Calculated properties

[DFT (r2SCAN)] PdRh3Si2 (Pmc2_1, #26): elastic constant C44 = 49.1 GPa, elastic constant C55 = 117 GPa, elastic constant C66 = 68.7 GPa
[DFT (r2SCAN)] Gd2RbCsO4 (P-6m2, #187): cell volume per atom = 18.4 A^3/atom